First-principles data

DFT-r2SCAN predicts that orthorhombic Sc3GeC (Cmcm) has an average Sc Bader charge of 1.47 e, an average Ge Bader charge of -2.07 e and an average C Bader charge of -2.36 e.
DFT-r2SCAN predicts that hexagonal Ga3Au2Sc3 (P-62m) has an interband ε2 at 0.5 eV of 76, an interband ε2 at 0.75 eV of 58, an interband ε2 at 1 eV of 49, an interband ε2 at 1.25 eV of 38, an interband ε2 at 1.5 eV of 30 and an interband ε2 at 2 eV of 15.
DFT-r2SCAN gives La4IrAu (P21/m) a bare conduction-electron plasma energy Ep of 2.87 eV, a smallest eigenvalue of the unscreened plasma frequency tensor of 2.59 eV, a lowest plasmon energy of 11.51 eV, a plasmonic quality factor −ε1/ε2 at 633 nm of 0.67, a solar energy absorption of an opaque layer of 37 % and a VLT (10 nm film) of 35 %.
DFT-r2SCAN gives monoclinic Ni5Fe (C2/m) a n(Fe 3d) per atom summed over filled states of 6.6, an EF-referenced center of mass of the occupied Fe 3d partial DOS of -3.53 eV, a n(Ni 3d) per atom summed over filled states of 8.8 and an EF-referenced center of mass of the occupied Ni 3d partial DOS of -2.33 eV.